With r²SCAN, we obtain for niobium(IV) carbide [Fm$\bar{3}$m, cubic] (shear plane (110), shear direction [1$\bar{1}$0], remaining stresses zero) a shear modulus G at small strain of 275 GPa.
Calculations on IrO2 [P42/mnm] (rutile-type structure, in shear on (110) along [001], other stresses relaxed) with r²SCAN yield a shear modulus G at small strain of 117 GPa.
With r²SCAN, we obtain for zirconium mononitride [Fm$\bar{3}$m, cubic] (shear plane (111), shear direction [$\bar{1}$$\bar{1}$2], remaining stresses zero) a shear modulus G at small strain of 172 GPa.
Calculations on AlNTi$_{2}$ [P6$_{3}$/mmc, hexagonal] (MAX phase, shear on the (0001) plane in the [1$\bar{1}$00] direction, all other stress components relaxed) with r²SCAN yield a shear modulus G at small strain of 139 GPa.